DFT results

formula	case	method	remark	result
amorphous SiO2 with a surface OH concentration of 4.1 per nm²	reaction OH* + aniline → NHPh* + H2O (surface group's replacement), periodic surface cell, 1.45 nm²	transition-state theory on rev-vdW-DF2//r2SCAN+rVV10	not checked against measurements; a higher saddle may lie on the way; one patch of a glass that a learned potential made	log10 of the rate constant in s⁻¹ from the adsorbed state at 100 °C -6.6; log10 of the rate constant in s⁻¹ from the adsorbed state at 200 °C -2.6; log10 of the rate constant in s⁻¹ from the adsorbed state at 300 °C -0.1; log10 of the rate constant in s⁻¹ from the adsorbed state at 400 °C 1.7
H-covered Si0.5Ge0.5(001)-2×1, coherently strained to Si (−2.0% in-plane strain)	reaction SiCl2(g) + H* → SiHCl2* (insertion in a surface bond) at a surface Si atom, periodic surface cell, 2.36 nm²	transition-state theory on r2SCAN+rVV10	not checked against measurements; one random arrangement of the alloy	log10 of the rate constant in s⁻¹ from the adsorbed state at 800 °C 9.5; log10 of the rate constant in s⁻¹ from the adsorbed state at 1000 °C 9.9
otherwise H-covered Si(001)-2×1	reaction PH2* + H* → PH* + H2(g) (elimination from an adsorbed fragment; the group's H leaves with the other site's H, and its P atom bonds to that site) at neighbouring atoms of two dimers in one row (Si-PH2 and Si-H), 2.36 nm² cell	transition-state theory on r2SCAN+rVV10	not checked against measurements	common logarithm of the reaction rate constant over the barrier (s⁻¹) at T = 400 °C -2.3; common logarithm of the reaction rate constant over the barrier (s⁻¹) at T = 600 °C 1.8; common logarithm of the reaction rate constant over the barrier (s⁻¹) at T = 800 °C 4.3; common logarithm of the reaction rate constant over the barrier (s⁻¹) at T = 1000 °C 6.1